Compound	Symmetry	Functional	Formation energy [eV/atom]
K4ZnF6	R-3c	DFT (r2SCAN)	-2.9
C<sub>9</sub>H<sub>8</sub>BrN<sub>3</sub>O	P-1	r2SCAN+rVV10	0.0
La2Rh4GeSi3	P-4m2	DFT (r2SCAN)	-1.0
Ho4Co3Ga16	P4/mmm	DFT (r2SCAN)	-0.5
K<sub>2</sub>GeSe<sub>2</sub>S	C2/m	r2SCAN+rVV10	-1.0
AcCuTh<sub>2</sub>N<sub>4</sub>	Cmcm	DFT (r2SCAN)	-1.4
Ag<sub>2</sub>BAsS<sub>4</sub>	Pmn2<sub>1</sub>	DFT (r2SCAN)	-0.2
BaCu<sub>4</sub>Si<sub>2</sub>	I4/mcm	DFT (r2SCAN)	-0.2
Sr3Bi2Te2S4	R-3m	r2SCAN+rVV10	-1.5
Tl2MgSnO6	R3	DFT (r2SCAN)	-1.5
ordered Mg<sub>0.5</sub>Zn<sub>1.5</sub>Ag	Fmmm	DFT (r2SCAN)	0.0
K<sub>2</sub>AmCl<sub>8</sub>	C2/m	r2SCAN+rVV10	-1.7